Simulation summary

| Formula | Case | Functional | Remark | Result |
|---|---|---|---|---|
| hydrogen diffusion from below toward the Ru(10-11) surface | H at 1.5 at./nm², from its strongest binding site 2.15 to 4.3 Å under the surface to its strongest up to 2.15 Å under it, uncorrected for tunneling | rev-vdW-DF2 + harmonic transition-state theory | this method missed its lab check | base-10 logarithm of the rate constant in s⁻¹ at 200 °C 7.1; base-10 logarithm of the rate constant in s⁻¹ at 300 °C 8.2; base-10 logarithm of the rate constant in s⁻¹ at 400 °C 8.9 |
| second transition state in the aqueous cleavage of the Si-O bond of Si(OH)3-OB(OH)3⁻ (a cluster model of borosilicate glass) by water (helped by NH3) | 3 further explicit waters, etchant at 1 mol/L, associative path; at this point: H transfer | ωB97M-V/SMD//B3LYP-D4 | - | Si-O Wiberg bond order (bond to the leaving group) 0.49; intrinsic atomic orbital partial charge on the central silicon atom 1.85 e; IAO partial charge of the leaving oxygen atom -0.80 e |